tetragonal TiAlN2(001) [rock salt (100)]/cubic Mg2Sn(111) stack / r2SCAN+rVV10 with HSE06 band edges (remark: this method failed a lab check: a barrier's change between two metals on one substrate) / electron barrier -0.196 eV / hole barrier 0.237 eV
pyrite-type PdSb2(110)/cubic ZnS(110) stack / r2SCAN+rVV10 with HSE06 band edges (remark: this method failed a lab check: a barrier's change between two metals on one substrate) / electron barrier 1.49 eV / hole barrier 1.91 eV
hexagonal TaB2(10-11)/monoclinic Ba2ZnO3(001) stack / r2SCAN+rVV10 with HSE06 band edges (remark: this method failed a lab check: a barrier's change between two metals on one substrate) / electron barrier 1.67 eV / hole barrier 2.80 eV
film of Au(111) on SiO2(001) (α-cristobalite structure) / r2SCAN+rVV10 with HSE06 band edges / electron barrier 3.84 eV [measured: Au on SiO2 (amorphous): Schottky barrier for electrons = 3.94 eV (film, 298 K, photoemission)]
ML MoS2 on a Ru(0001) electrode / r2SCAN+rVV10 with HSE06 band edges (remark: this method failed a lab check: a barrier's change between two contacts, against spectra) / electron barrier 0.649 eV / hole barrier 1.43 eV
Ge(110) contacted by Eu / r2SCAN with HSE06 band edges / electron barrier 0.747 eV / hole barrier -0.0942 eV
fcc Al(110)/orthorhombic Na2PtO2(001) stack, coincidence cell 2 / r2SCAN+rVV10 with HSE06 band edges (remark: this method failed a lab check: a barrier's change between two metals on one substrate) / electron barrier 0.599 eV / hole barrier 2.59 eV
rock-salt NdSb(100)/tetragonal SnO2(100) stack / r2SCAN+rVV10 with HSE06 band edges (remark: this method failed a lab check: a barrier's change between two metals on one substrate; 4f levels left out) / electron barrier -0.569 eV / hole barrier 3.42 eV